c-indium oxide, point defect Se_O by r²SCAN → Se–In nearest-neighbour bond length for charge 0 2.41 Å, off-centre displacement of the Se atom at charge 0 0.31 Å